Computed values

r²SCAN+rVV10 run on tetragonal Mg1 P1 Rb1 [P4/nmm] finished: VB1–VB2 splitting = 0.00 eV
DFT-r2SCAN run on La2SbS5 [Pbam] finished: electric field gradient V_zz at La = 6.32 ×10²¹ V/m², EFG asymmetry (La) = 0.59, magnitude of the La quadrupole coupling constant = 31.5 MHz, maximum lanthanum nuclear quadrupole resonance (NQR) frequency = 6.50 MHz, electric field gradient V_zz at Sb = -0.94 ×10²¹ V/m², EFG asymmetry (Sb) = 0.65